## PtNi3GeSi3 in Pm, biaxial ε_∥ = +0.8%, (001) plane
GGA-PBE results
calculated band gap: 0.00 eV

## GeSi2 in P3m1
HSE06@PBE results
calculated band gap: 1.06 eV

## VSn2S3Se3 in P3m1, [1-100] axis strained uniaxially by -3.6%
DFT-LDA results
calculated band gap: 0.00 eV

## hafnium germanate in Cmmm
DFT-LDA results
calculated band gap: 1.42 eV

## ZrTiSe4 in P-4m2
PBE+D2 results
remark: doubtful: the gap is so narrow that the bands may be crossed or inverted
calculated band gap: 0.04 eV

## MnSbS2Br in C2/m, opposite spins on successive (001) layers
GGA-PBEsol results
calculated band gap: 0.60 eV

## TiCoSi4 in F222, at 20 GPa
GGA-PBEsol results
calculated band gap: 0.00 eV

## AlB2-type yttrium diboride in P6/mmm, [1-100] axis strained uniaxially by +0.75%
optB88-vdW results
calculated band gap: 0.00 eV
experiment: unstrained YB2 (P6/mmm): band gap 0 eV (metallic, no gap)

## rubidium fluoride in Fm-3m, under uniaxial strain of +2% in the [110] direction, other dimensions fixed
GW (G0W0 from PBE) results
calculated band gap: 9.22 eV
experiment: unstrained RbF (rock salt, Fm-3m): band gap 10.3 eV (mostly low-temperature values)

## KLaSn2O6 in I-42m
HSE results
calculated band gap: 3.37 eV

## HfTiS4 in P-3m1
HSE results
calculated band gap: 0.88 eV

## 2H-AlCuO2 in P63/mmc
HSE06+D3(BJ)-ATM results
calculated band gap: 3.34 eV

## NaInS2 in R-3m
LDA (VWN) results
calculated band gap: 1.66 eV
experiment: band gap 2.3 eV

## GeSi9 in I-4
DFT-LDA results
calculated band gap: 0.47 eV

## Cu3Au-type MnPt3, pressure: 3 GPa
GGA-PBEsol results
calculated band gap: 0.00 eV

## PtNiAl3 in P3m1, pressure: 4 GPa
TPSS results
calculated band gap: 0.00 eV